Simulation summary

* cubic AgBC₄N₄ (P4̄3m, #215): ωB97X calculated electronic band gap 11.2 eV
* orthorhombic ordered Ta₀.₅Nb₀.₅N (Pmm2, #25): DFT (r2SCAN) V/N 11 Å^3/atom
* orthorhombic Mg₂Cd₂SeTe₃ (Fmm2, #42): optPBE-vdW (remark: without LO-TO splitting) maximum zone-center phonon frequency (no LO-TO splitting) 262 cm-1
* orthorhombic Ga₃AlBSb₅ (Imm2, #44): PET-OMAD-S (machine-learned potential) (remark: without LO-TO splitting) maximum zone-center phonon frequency (no LO-TO splitting) 483 cm-1
* rhombohedral Mg₃Zn₄Te₇ (R3m, #160): SevenNet-l3i5 (machine-learned potential) Hill shear modulus 16.08 GPa, VRH-averaged elastic modulus E 42.37 GPa, elastic stiffness coefficient c11 64.93 GPa, elastic stiffness coefficient c12 27.74 GPa, elastic stiffness coefficient c13 23.06 GPa, elastic stiffness coefficient c33 70.64 GPa
* orthorhombic Ti₂VSi₃ (Amm2, #38), +1.6% (100) biaxial strain, out-of-plane dimension fixed: DFT (LDA) density of electronic states g(E) within roughly 0.2 eV on either side of the Fermi level 0.702 states/eV per atom
* monoclinic ordered Al₀.₅Ga₀.₅Se (Cm, #8): r²SCAN+D3(BJ) crystal density 4.232 g/cm^3, average nearest-neighbor distance ⟨dNN⟩ 2.436 angstrom, lattice parameter along the a axis 16.73 angstrom, b 3.762 angstrom, unit-cell parameter c 9.900 angstrom, β (conventional cell) 105.8 degrees
* Sr3P2 (C2/m): PET-OMat-S (machine-learned potential) Hill shear modulus 17.35 GPa, VRH-averaged elastic modulus E 44.49 GPa, ω_max(Γ) of the simulation cell 278.2 cm-1, Poisson's ratio from the Hill-averaged bulk and shear moduli 0.282, polycrystalline longitudinal sound velocity 4.176 km s⁻¹, transverse acoustic velocity vT in polycrystalline form 2.301 km s⁻¹
* rhombohedral perovskite LaGaO₃: DFT-PBEsol average high-frequency dielectric constant 5.103, n_avg (long-wavelength limit, mean over directions) 2.259, ne − no -0.061
* trigonal B₅AlP₄As₂ (P3m1, #156): GFN1-xTB (tight binding) (remark: without LO-TO splitting) maximum zone-center phonon frequency (no LO-TO splitting) 918 cm-1
* trigonal Na₂SnF₆ (P3̄1m, #162): SG4 CBM effective mass 0.69 m_0
* tetragonal Ba₃Ti₂S₆ (I4/mmm, #139), (001) biaxial strain, ε = -1%: hybrid DFT (HSE06) (remark: doubtful) V/N 25 Å^3/atom